DFT results

compound	case	functional	remark	net Co growth per cycle (100 °C) [atoms/nm²]	net Si growth per cycle (100 °C) [atoms/nm²]
thermal CoSi ALD on Co/Si-terminated CoSi(100) using Co(iPr-dad)2/Si3H8 cycles	doses: 10 Pa for 2 s then 100 Pa for 10 s, with 5 s purges, iPr-dad: 1,4-diisopropyl-1,4-diazabutadiene	a mean-field microkinetic model on optB88-vdW//rev-vdW-DF2 (worse than guessing on published processes)	this model missed its lab check; growth from the precursor alone may be false; the model has no sink for the precursor's carbon, so any that stays limits growth; no growth of CoSi, with solid Si3N4 favoured; that may be false, as this functional puts deposition too far uphill	0.00	0.00